Computed values

1. triclinic UV2O7(SeO3) in P-1, #2, (10-1) surface plane: r²SCAN+rVV10 ionization potential 8.19 eV
2. rhombohedral In2TeS in R3m, #160: optB86b-vdW density 5.23 g/cm³, energy above competing phases 50 meV/atom
3. trigonal Pt2In3 intermetallic in P3m1, #156, (01-13) surface plane: r2SCAN surface energy 0.83 J/m²
4. tetragonal Cu3SbTe4 in I-42m, #121: r²SCAN+rVV10 energy of formation -0.06 eV per atom
5. orthorhombic Ba2LaO3 (barium lanthanum oxide) in Immm, #71: r²SCAN+rVV10 density 6.62 g/cm³, energy above competing phases 39 meV/atom, cohesive energy 5.81 eV/atom, states at Fermi level 0.26 per eV per atom
6. AgAlGeS4 in Pc: HSE06 calculated band gap 3.29 eV
7. xifengite (Fe5Si3): r2SCAN density 6.63 g/cm³, energy above competing phases 6 meV/atom, cohesive energy 4.91 eV/atom, states at Fermi level 0.58 per eV per atom [experiment: density = 6.55 g/cm³ (hexagonal)]
8. Nb15MoCo16Ge12Si4 in I-43m: r2SCAN volume 15.0 Å³ per atom